When Li3CdZn2In3As3P3 (Pmm2) is calculated with r2SCAN, without spin-orbit coupling, the CBM effective mass is 0.08 m0.
We ran HSE06 with spin-orbit coupling where it matters, over all directions on alpha-gallium germanium telluride (carriers: both) and found that its CBM effective mass is 0.22 m0.
We ran HSE06 with spin-orbit coupling where it matters, over all directions on ZnBe₂Te₃ (Cmc2₁, #36) and found that its CBM effective mass is 0.46 m0.
When BeGaNS (Pca2₁, #29) is calculated with HSE06 with spin-orbit coupling where it matters, over all directions, the CBM effective mass is 0.34 m0.
We ran HSE06 with spin-orbit coupling where it matters on Zn4InO5(NO3) (P21) (carriers: electrons) and found that its CBM effective mass is 0.55 m0.
We ran HSE06 with spin-orbit coupling where it matters, over all directions on CoSbSe (P213) (carriers: both) and found that its CBM effective mass is 1.83 m0.
We ran HSE06 with spin-orbit coupling where it matters, over all directions on half-Heusler TiNiSi and found that its CBM effective mass is 0.69 m0.
When HgGa2Si6Se2 (P-3m1) (carriers: electrons) is calculated with HSE06 without spin-orbit coupling, over all directions, the CBM effective mass is 0.34 m0.